Compound & Symmetry & Functional & Remark & Result \\
\hline
Ga3 Mo2 Zn9 & P-3m1, no. 164 & r²SCAN+rVV10 & with most of the surface rearranged & crystal elongation from the Wulff construction 1.08; particle flatness (Wulff model) 1; fraction of the Wulff shape covered by the predominant {hkl} family 46 %; weighted surface energy γ̄ (Wulff shape) 1.60 J/m^2; E_form (5 nm NP) 0.084 eV/atom; sphericity (Wulff construction) 0.94 \\
C1 Ga1 Nb1 Ti1 & P-3m1, no. 164 & r2SCAN & - & crystal elongation from the Wulff construction 1.23; particle flatness (Wulff model) 1; fraction of the Wulff shape covered by the predominant {hkl} family 42 %; weighted surface energy γ̄ (Wulff shape) 2.26 J/m^2; E_form (5 nm NP) -0.480 eV/atom; sphericity (Wulff construction) 0.94 \\
BaSO4 (barium sulfate) & Pnma, no. 62 & r2SCAN & - & crystal elongation from the Wulff construction 1.1; particle flatness (Wulff model) 1.09; fraction of the Wulff shape covered by the predominant {hkl} family 52 %; weighted surface energy γ̄ (Wulff shape) 0.43 J/m^2; E_form (5 nm NP) -2.399 eV/atom; sphericity (Wulff construction) 0.864 \\
O1 Zr2 & P312, no. 149 & r2SCAN & - & crystal elongation from the Wulff construction 1; particle flatness (Wulff model) 1.06; fraction of the Wulff shape covered by the predominant {hkl} family 40 %; weighted surface energy γ̄ (Wulff shape) 1.758 J/m^2; E_form (5 nm NP) -1.733 eV/atom; sphericity (Wulff construction) 0.94 \\
Y4Ga2O & P21/m & r2SCAN & - & crystal elongation from the Wulff construction 1.07; particle flatness (Wulff model) 1.022; fraction of the Wulff shape covered by the predominant {hkl} family 19 %; weighted surface energy γ̄ (Wulff shape) 1.08 J/m^2; E_form (5 nm NP) -1.119 eV/atom; sphericity (Wulff construction) 0.94 \\
Ruddlesden-Popper Sr3Fe2O6 & I4/mmm & r²SCAN+rVV10 & - & crystal elongation from the Wulff construction 1; particle flatness (Wulff model) 1.16; fraction of the Wulff shape covered by the predominant {hkl} family 34 %; weighted surface energy γ̄ (Wulff shape) 1.067 J/m^2; E_form (5 nm NP) -2.459 eV/atom; sphericity (Wulff construction) 0.91 \\
CaGeO3 wollastonite & P-1 & r2SCAN & - & crystal elongation from the Wulff construction 1.062; particle flatness (Wulff model) 1.59; fraction of the Wulff shape covered by the predominant {hkl} family 29 %; weighted surface energy γ̄ (Wulff shape) 0.90 J/m^2; E_form (5 nm NP) -2.412 eV/atom; sphericity (Wulff construction) 0.87 \\
PbNb12Se16 & P-1 & r²SCAN+rVV10 & - & crystal elongation from the Wulff construction 1.29; particle flatness (Wulff model) 1.04; fraction of the Wulff shape covered by the predominant {hkl} family 17 %; weighted surface energy γ̄ (Wulff shape) 0.96 J/m^2; E_form (5 nm NP) -0.821 eV/atom; sphericity (Wulff construction) 0.93 \\
Ge1 Sc6 Se5 & C2/m, no. 12 & r²SCAN+rVV10 & - & crystal elongation from the Wulff construction 1; particle flatness (Wulff model) 1.004; weighted surface energy γ̄ (Wulff shape) 0.77 J/m^2; E_form (5 nm NP) -1.603 eV/atom; sphericity (Wulff construction) 0.81 \\
Nb1 O4 Sr2 & I4/mmm, no. 139 & r2SCAN & - & crystal elongation from the Wulff construction 1.04; particle flatness (Wulff model) 1; weighted surface energy γ̄ (Wulff shape) 0.897 J/m^2; E_form (5 nm NP) -2.935 eV/atom \\
Fe1 Se4 Th5 & C2/m, no. 12 & r2SCAN & - & crystal elongation from the Wulff construction 1.05; particle flatness (Wulff model) 1.03; fraction of the Wulff shape covered by the predominant {hkl} family 24 %; weighted surface energy γ̄ (Wulff shape) 0.79 J/m^2; E_form (5 nm NP) -1.214 eV/atom; sphericity (Wulff construction) 0.87 \\
Ga1 Pt5 Si1 & P4/mmm, no. 123 & r2SCAN & - & crystal elongation from the Wulff construction 1; particle flatness (Wulff model) 1.06; weighted surface energy γ̄ (Wulff shape) 1.74 J/m^2; E_form (5 nm NP) -0.379 eV/atom; sphericity (Wulff construction) 0.97 \\